First-principles data

| Compound | System | Functional | Remark | Core-level O 1s binding energy (from the vacuum level of the adsorbate-free surface, calibrated to one measured line) [eV] | Core-level O 1s binding-energy shift (relative to the substrate's own line) [eV] | Initial-state part of the O 1s shift (relative to the substrate's own line) [eV] | Final-state (screening) part of the O 1s shift (relative to the substrate's own line) [eV] |
|---|---|---|---|---|---|---|---|
| SiO2(101) (α-cristobalite, single SiOH: 4.9 nm⁻²) | surface O atom (bonded to Si, and to Si of the adsorbate; level with the adsorbate-free surface's top heavy atom) beside the adsorbed product of the step O-SiMe2(NMe2)* + O3 → O-SiMe2(NMeCH2-OOOH)* (earlier: SiMe2(NMe2)2 binds at O-H and loses NMe2 as HNMe2), coverage 0.61 per nm² | r²SCAN ΔSCF on r²SCAN+rVV10 geometries | its lab check passed, but had no case like this; the product may have lower forms | 537.80 | -0.18 | -0.11 | -0.07 |